{"compound": "SnSeTe", "space_group": "P3m1", "system": "on the lattice of ZrSeTe", "method": "PBE+D3(BJ)", "second-order elastic constant C13 [GPa]": 24.52, "second-order elastic constant C33 [GPa]": 56.14, "second-order elastic constant C44 [GPa]": 14.26, "Poisson's ratio (Hill)": 0.341}